Computed values

Q: What does r2SCAN+rVV10 give for Ag2ZrTe3 (space group P21/m)?
A: The mean Bader basin volume V_Bader of Ag is 20.8 Å^3, the mean Bader basin volume V_Bader of Zr is 15.4 Å^3 and the mean Bader basin volume V_Bader of Te is 38.2 Å^3.

Q: What does r2SCAN+U give for K2TlUCl6 (space group C2/m)?
A: The mean Bader basin volume V_Bader of K is 23.3 Å^3, the mean Bader basin volume V_Bader of Tl is 32.9 Å^3, the mean Bader basin volume V_Bader of U is 21.8 Å^3 and the mean Bader basin volume V_Bader of Cl is 37.7 Å^3.

Q: What does DFT-r2SCAN give for Sc4Pd7Si2 (space group Pbam)?
A: The mean Bader basin volume V_Bader of Sc is 10.7 Å^3, the mean Bader basin volume V_Bader of Pd is 20.1 Å^3 and the mean Bader basin volume V_Bader of Si is 13.9 Å^3.

Q: What does r2SCAN+rVV10 give for Li2InSbI6 (space group R-3)?
A: The mean Bader basin volume V_Bader of Li is 4.3 Å^3, the mean Bader basin volume V_Bader of In is 31.2 Å^3, the mean Bader basin volume V_Bader of Sb is 23.0 Å^3 and the mean Bader basin volume V_Bader of I is 50.5 Å^3.